Task: estimate the r²SCAN result for the point defect Sb_Te (site 5 of 5) in Sn₄Ge₂STe₅ in P3m1, #156 (1 out of 20).
Answer: mean distance between the dopant and its 6 nearest neighbours 3.078 Å and change in average atomic volume -0.262 %